Calculations on the Mn-H pair (Mn on Cu's site and interstitial H) in Cu in No. 225 (separated by 1.80 Å, 3 host atoms adjacent to both, 3 Cu around H, 108-site supercell) with DFT-r2SCAN yield a Mn magnetic moment of 3.84 μB and a H magnetic moment of 0.02 μB.